First-principles data

Formula	Symmetry	Theory	Result
WMo2S4Se2	No. 8	PBE+D3(BJ)	cell parameter a 12.42 Å; lattice parameter b 3.198 Å; lattice parameter c 9.618 Å; mass density 6.746 g/cm³; mean nearest-neighbour distance 2.426 Å; conventional unit cell angle β 121.5 °
HfZrSnSiO8	Pmmm	DFT (PBEsol)	cell parameter a 3.092 Å; lattice parameter b 6.601 Å; lattice parameter c 6.702 Å; mass density 6.609 g/cm³; mean nearest-neighbour distance 1.964 Å; shortest Zr–neighbor distance in the first coordination shell 2.039 Å
BiMnS3	No. 12	rev-vdW-DF2	cell parameter a 6.411 Å; lattice parameter b 10.92 Å; lattice parameter c 6.577 Å; mass density 5.525 g/cm³; mean nearest-neighbour distance 2.408 Å; conventional unit cell angle β 109.9 °
SbCo2GaO6	R3	PBE+U	cell parameter a 5.220 Å; lattice parameter c 13.80 Å